Computed values

rhombohedral Ga3SiO6 in R-3 | r2SCAN | net magnetic moment μ: 0.0 μ_B/atom
Ho2Pt2O7 in Fd-3m | r2SCAN (remark: 4f moments left out) | net magnetic moment μ: 0.0 μ_B/atom
cubic cesium silver aluminum chloride Cs2AgAlCl6 in Fm-3m | r2SCAN | net magnetic moment μ: 0.0 μ_B/atom
orthorhombic gold selenide Au2Se3 in Fdd2 | r2SCAN+rVV10 | net magnetic moment μ: 0.0 μ_B/atom
monoclinic Ga4HgSb4Te in Cm | r2SCAN+rVV10 | net magnetic moment μ: 0.0 μ_B/atom
orthorhombic C2N2 in Pbca | r2SCAN+rVV10 | net magnetic moment μ: 0.0 μ_B/atom
Zn4V2O9 in P21 | r2SCAN | net magnetic moment μ: 0.0 μ_B/atom
tetragonal BaLi2SiTe4 in I-42m | HSE06 | net magnetic moment μ: 0.0 μ_B/atom